Simulation summary

Compound	Symmetry	Functional	Mean energy for a set of vacant lattice sites [eV]
AuCu3-type Al3U	-	r2SCAN meta-GGA	2.18
orthorhombic Cd3Dy2	Cmcm	r2SCAN meta-GGA	1.28
Cu3Au-type InNi3	-	r2SCAN meta-GGA	1.13
tetragonal Pd5Fe2	I4/mmm	r2SCAN meta-GGA	1.24
orthorhombic Ni5Co3	Cmmm	r2SCAN meta-GGA	1.63
SmCoGe	Pnma	r2SCAN meta-GGA	1.59
L12 Ni3Ge	-	r2SCAN meta-GGA	1.36
CsCl-type RuZr	-	r2SCAN meta-GGA	2.15
La4Sb3	I-43d	r2SCAN meta-GGA	1.49
Y6MgFe2	Immm	r2SCAN meta-GGA	0.96
rhombohedral Mg17YK	R3m	r2SCAN meta-GGA	0.99
cubic Mg23La6Sb	Fm-3m	r2SCAN meta-GGA	1.37
tetragonal Ni2YSi2	I4/mmm	r2SCAN meta-GGA	2.06
orthorhombic SnCu3	Cmcm	r2SCAN meta-GGA	0.44
cubic Al18Ta2Mg3	Fd-3m	r2SCAN meta-GGA	0.91
cubic Pb3Ca	Pm-3m	r2SCAN meta-GGA	0.65